formula	space group	case	theory	cell volume per atom [Å³ per atom]
tetragonal MgGeSi2N4	I-4	-	r2SCAN	11.4
trigonal ordered PbSe0.5Te0.5	P3m1	-	r2SCAN	40.1
trigonal ordered In0.5Al0.5P	P3m1	+3% [1-100] uniaxial strain	GFN1-xTB (tight binding)	24.3
triclinic ordered BeI1.25Br0.75	P1	biaxially strained by -0.5% in the (001) plane	PBE+D3(BJ)	30.9